Computed values

Within rev-vdW-DF2//r2SCAN+rVV10, the reaction NH2* → NH* + H* (ligand's decomposition on a metal; following NH3 → NH2* + H) on bare Ta(110) surface (periodic surface cell, 1.23 nm²) (remark: not checked against measurements) is found to have an activation barrier of 0.19 eV and a reverse barrier of 1.75 eV.
Within rev-vdW-DF2//r2SCAN+rVV10, the etch step (*O)3Si(OH) + HF(g) + H2O(g) → (*O)3SiF + H2O(g) + H2O(g) (HF replacing OH, with H2O as the proton's relay) on α-quartz SiO2(10-10) with 7.6 vicinal silanols per nm² (1.31 nm² cell) (remark: r2SCAN+rVV10 missed its lab check on barriers; the saddle may be that of another motion) is found to have an activation barrier (from the adsorbed state) of 1.26 eV, a transition-state energy (relative to the separated reactants) of -0.08 eV, a reverse barrier (from the adsorbed products) of 1.20 eV and an overall barrier (largest rise from any state to a later one, desorption included) of 1.42 eV.
Within r2SCAN+rVV10, the reaction O-H* + GeH4 → O-GeH3* + H2 (first ligand exchange) on hydroxylated α-Al2O3(0001), with 15.3 bridging OH per nm² (1.37 nm² cell) (remark: this method missed its lab check on barriers) is found to have an activation barrier (from the adsorbed state) of 2.05 eV, a transition-state energy (relative to the separated reactants) of 1.77 eV, a reverse barrier (from the adsorbed products) of 1.83 eV and an overall barrier (largest rise from any state to a later one, desorption included) of 2.05 eV.
Within rev-vdW-DF2//r2SCAN+rVV10, the etch step (*N)SiF3 + HF(g) → *NH + SiF4(g) (HF breaking the last Si-N back bond; once the site has reacted with 2 HF) on amorphous Si3N4 with 4.3 NH2 and 4.3 NH per nm² (at the Si that starts bonded to F at 1.58, F at 1.58, F at 1.58 and N at 1.67 Å, whose 1.67 Å bond breaks, 1.16 nm² cell) (remark: r2SCAN+rVV10 missed its lab check on barriers; a higher saddle may lie on the way; its edge-sharing tetrahedra may be unusually reactive; one patch of a glass that a learned potential made; one site of one small amorphous model; the surface is metastable, as it has a lower form) is found to have an activation barrier (from the adsorbed state) of 1.31 eV, a transition-state energy (relative to the separated reactants) of 0.50 eV and a reverse barrier (from the adsorbed products) of 0.90 eV.
Within RPBE//r2SCAN+rVV10, the reaction PHC(CH3)3* → PH2* + CH2C(CH3)2(g) (β-hydride elimination; the group's β H atom goes to the P atom that bore the alkyl) at the two atoms of one dimer (Si-PHC(CH3)3 and Si-H) on otherwise H-covered Si(001) with a (2×1) reconstruction (periodic surface cell, 2.36 nm²) (remark: not checked against measurements; a lower path may exist; a structure isn't fully relaxed) is found to have an activation barrier of 1.85 eV and a reverse barrier (from the adsorbed products) of 1.44 eV.
The etch step (*Si)Ge(OH)3 + H2O(g) + H2O(g) → *SiH + Ge(OH)4(g) + H2O(g) (H2O breaking the last Ge-Si back bond, with a second H2O as the proton's relay; once the site has reacted with 2 H2O) on H-terminated Si0.5Ge0.5(100)-(2×1) with one H per dimer atom (surface Ge with pre-reaction bonds to O of 1.78, 1.79 and 1.80 Å and to Si of 2.39 Å, of which the 2.39 Å one breaks, lateral cell area 1.22 nm²) was studied in HSE06-D3(BJ)//r2SCAN+rVV10 (remark: r2SCAN+rVV10 missed its lab check on barriers; a lower path may exist; one random arrangement of the alloy), where its activation barrier (from the adsorbed state) equals 1.96 eV, its transition-state energy (relative to the separated reactants) equals 0.92 eV and its overall barrier (largest rise from any state to a later one, desorption included) equals 1.96 eV.
Within ωB97M-V//r2SCAN+rVV10, the reaction PH3(g) + Cl* → PH2* + HCl(g) (exchange with a surface group; the molecule's H atom bonds to the surface group's Cl atom, and the rest of the molecule stays on the surface) at a surface Ga atom at the trench's edge on otherwise clean GaAs(001)-β2(2×4) (a neighbouring As bears H, 2.55 nm² cell) (remark: not checked against measurements; a higher saddle may lie on the way; the barrier may be largely the molecule's release from another site) is found to have an activation barrier (from the adsorbed state) of 2.37 eV, a transition-state energy (relative to the separated reactants) of 1.42 eV and a reverse barrier (from the adsorbed products) of 0.64 eV.
The reaction O-H* + Ti(C5Me5)(OMe)3 → O-Ti(OMe)3* + C5Me5H (first ligand exchange) on hydroxylated anatase TiO2(001), with 4.7 terminal OH per nm² (1.28 nm² cell) was studied in RPBE//r2SCAN+rVV10 (remark: r2SCAN+rVV10 missed its lab check on barriers; a barrierless path may exist; a lower path may exist), where its activation barrier (from the adsorbed state) equals 1.98 eV, its transition-state energy (relative to the separated reactants) equals 2.07 eV, its reverse barrier (from the adsorbed products) equals 0.48 eV and its overall barrier (largest rise from any state to a later one, desorption included) equals 2.07 eV.
The reaction I* + H* → HI(g) (recombinative desorption) at neighbouring atoms of two dimers in one row (Ge-I and Ge-H) on otherwise clean Ge(001)-(2×1) surface (periodic surface cell, 2.56 nm²) was studied in HSE06-D3(BJ)//r2SCAN+rVV10 (remark: r2SCAN+rVV10 missed its lab check on barriers; no saddle was found), where its activation barrier equals 2.15 eV.
The reaction H* + Br* → HBr(g) (recombinative desorption) at neighbouring atoms of two dimers in one row (Ge-H and Sn-Br) on otherwise H-covered Ge(001)-2×1 (2.56 nm² cell) was studied in HSE06-D3(BJ)//r2SCAN+rVV10 with a ωB97M-V cluster correction (remark: r2SCAN+rVV10 missed its lab check on barriers; no saddle was found), where its activation barrier equals 2.47 eV and its overall barrier (largest rise from any state to a later one, desorption included) equals 2.47 eV.
The reaction Te(C2H5)2(g) → TeC2H5* + C2H5* (dissociative adsorption; TeC2H5 goes to the Ga atom and C2H5 to the P atom) at two bonded surface atoms (bare Ga and bare P) on clean GaP(110) (1.25 nm² cell) was studied in rev-vdW-DF2//r2SCAN+rVV10 (remark: r2SCAN+rVV10 missed its lab check on barriers), where its activation barrier (from the adsorbed state) equals 1.74 eV, its transition-state energy (relative to the separated reactants) equals 0.34 eV and its reverse barrier equals 2.14 eV.
The reaction C(CH3)3* → H* + CH2C(CH3)2(g) (β-hydride elimination; the group's β H atom goes to the Al atom that bore the alkyl) at two bonded surface atoms (Al-C(CH3)3 and bare As) on otherwise clean (110)-oriented AlAs surface (periodic surface cell, 1.36 nm²) was studied in r2SCAN+rVV10 (remark: not checked against measurements; a lower path may exist; the saddle covers only part of the step), where its activation barrier equals 1.27 eV and its reverse barrier (from the adsorbed products) equals 0.44 eV.
The reaction AlCl3 → AlCl2* + Cl* (dissociative adsorption) on bare Cu(111) surface (periodic surface cell, 0.88 nm²) was studied in RPBE//r2SCAN+rVV10 (remark: r2SCAN+rVV10 missed its lab check on barriers; the saddle covers only part of the step), where its activation barrier (from the adsorbed state) equals 0.21 eV, its transition-state energy (relative to the separated reactants) equals 0.03 eV and its reverse barrier equals 0.02 eV.
The ligand transfer O* + PF5 → O-PF4* + F*, which hands F to a top Mg atom (originally bonded to 5 O) on bare MgO(100) (1.41 nm² cell) was studied in ωB97M-V//r2SCAN+rVV10 (remark: not checked against measurements; a higher saddle may lie on the way; a lower path may exist; the saddle covers only part of the step; the saddle may be that of another motion), where its activation barrier (from the adsorbed state) equals 2.52 eV and its transition-state energy (relative to the separated reactants) equals -0.33 eV.
Within RPBE//r2SCAN+rVV10, the reaction NMe2* → NMe* + CH3* (ligand's decomposition on a metal; following HNMe2 → NMe2* + H) on bare Rh(111) (0.99 nm² cell) (remark: not checked against measurements; its electronic state is in doubt; r2SCAN+rVV10's magnetism here may be an artefact) is found to have an activation barrier of 1.57 eV and a reverse barrier of 1.70 eV.
The reaction O-H* + La(iPrCp)3 → O-La(iPrCp)2* + iPrCpH (first ligand exchange) on hydroxylated hexagonal La2O3(0001) surface with 10.0 OH/nm² (periodic surface cell, 1.20 nm²) was studied in ωB97M-V//r2SCAN+rVV10 (remark: r2SCAN+rVV10 missed its lab check on barriers; a higher saddle may lie on the way; crowded by its periodic images), where its activation barrier (from the adsorbed state) equals 0.96 eV, its transition-state energy (relative to the separated reactants) equals -1.36 eV and its reverse barrier (from the adsorbed products) equals 0.37 eV.
The reaction H2(g) + Cl* → H* + HCl(g) (exchange with a surface group; the molecule's H atom bonds to the surface group's Cl atom, and the rest of the molecule stays on the surface) at a surface In atom on otherwise clean InAs(110) (a neighbouring As bears H, 1.57 nm² cell) was studied in ωB97M-V//r2SCAN+rVV10 (remark: not checked against measurements; a lower path may exist), where its activation barrier (from the adsorbed state) equals 1.92 eV, its transition-state energy (relative to the separated reactants) equals 1.77 eV and its reverse barrier (from the adsorbed products) equals 0.73 eV.
The reaction N-H* + SiMe3(NMe2) → N-SiMe3* + HNMe2 (first ligand exchange) on θ-phase TaN(0001) with one monolayer of NH occupying the lattice sites of the next N layer (periodic surface cell, 0.89 nm²) was studied in rev-vdW-DF2//r2SCAN+rVV10 (remark: r2SCAN+rVV10 missed its lab check on barriers; its electronic state is in doubt), where its activation barrier (from the adsorbed state) equals 2.75 eV, its transition-state energy (relative to the separated reactants) equals 2.23 eV, its reverse barrier (from the adsorbed products) equals 2.78 eV and its overall barrier (largest rise from any state to a later one, desorption included) equals 2.75 eV.
Within r2SCAN+rVV10, the etch step CH3F(g) → CH3 (on 1 O) + F (on 2 Ga), with the surface's Ga-O parted (CH3F breaking its C-F bond) on bare β-Ga2O3(010) (1.37 nm² cell) (remark: not checked against measurements; the surface is metastable, as it has a lower form) is found to have an activation barrier (from the adsorbed state) of 1.44 eV, a transition-state energy (relative to the separated reactants) of 0.55 eV and a reverse barrier of 2.66 eV.
Within RPBE//r2SCAN+rVV10, the ligand transfer F* + SiCl(CH3)3 → Cl* + SiF(CH3)3, which hands Cl to a top Hf atom (originally bonded to 5 F and 1 O) on non-crystalline HfO2 with 6.7 F atoms per square nanometre (1.19 nm^2 surface supercell) (remark: r2SCAN+rVV10 missed its lab check on barriers; one patch of a glass that a learned potential made; the barrier may be largely the molecule's release from another site; the surface is metastable, as it has a lower form) is found to have an activation barrier (from the adsorbed state) of 0.96 eV, a transition-state energy (relative to the separated reactants) of 1.01 eV and a reverse barrier (from the adsorbed products) of 0.81 eV.
The reaction In(CH3)2* → InCH3* + CH3* (decomposition of an adsorbed fragment; the group's CH3 moves to a surface In atom that is bonded to its site, and its In atom bonds to a surface In atom that is bonded to its site) at two bonded surface atoms (In-CH3 and P-In(CH3)2) on otherwise clean InP(110) (1.47 nm² cell) was studied in ωB97M-V//r2SCAN+rVV10 (remark: r2SCAN+rVV10 missed its lab check on barriers; the surface rearranged as it relaxed), where its activation barrier (largest rise from a minimum to a saddle) equals 0.73 eV and its reverse barrier equals 0.52 eV.
Within PBE0-D3(BJ) on r2SCAN+rVV10 geometries, the reaction Zn-O + H2O → Zn-OH + H-O of one molecule with one Zn-O bond in a-ZnSnO3 (one representative bond of length 1.99 Å between the attacked Zn (bound to 4 O) and the departing O (bound to 4 Zn, at 90°, 109° and 113° to the bond)) (remark: barely checked against measurements; a learned potential made the glass; other bonds change too; probably about 0.2 eV too low, to judge by coupled cluster on molecules; the search is unsure in glasses with a metal; includes the molecule's move from another atom, where it may react more easily) is found to have an activation barrier (from the molecule's lowest state beside the bond) of 1.98 eV.
Within RPBE//r2SCAN+rVV10, the reaction O-H* + Ti(OiPr)4 → O-Ti(OiPr)3* + iPrOH (first ligand exchange) on hydroxylated monoclinic ZrO2(-111) with 2.3 singly coordinated (terminal) OH, 2.3 bridging OH and 2.3 H2O per nm² (periodic surface cell, 1.33 nm²) (remark: r2SCAN+rVV10 missed its lab check on barriers) is found to have an activation barrier (from the adsorbed state) of 0.63 eV, a transition-state energy (relative to the separated reactants) of 1.88 eV and a reverse barrier (from the adsorbed products) of 0.20 eV.